Computed values

We ran r2SCAN on SrC2 in I4/mcm and found that its density is 3.57 g/cc, its formation energy ΔE_cp relative to the most competing phases is 262 meV/atom and its E_coh is 5.56 eV per atom. Measurements on SrC2 (I4/mmm) find a density of 3.19 g/cm³ (pycnometry).
We ran r2SCAN on NiTi₂B₃ in R3̄m and found that its density is 5.31 g/cc, its formation energy ΔE_cp relative to the most competing phases is 157 meV/atom, its E_coh is 6.22 eV per atom and its density of states at the Fermi level is 0.49 per eV per atom.